Computed values

Task: estimate the DFT (r2SCAN) result for Li_i at the 30° As-core Shockley partial in BAs (space group F$\bar{4}$3m, cubic) (Burgers vector 1/6⟨112⟩, line along ⟨110⟩, glide plane (111), core structure: glide set, with its core atoms paired along the line, one defect per 13.5 Å of line).
Answer: nearest-neighbor distance of Li in bulk, q = +1 2.12 Å and Lowdin charge of Li, bulk defect in charge state +1 0.77 e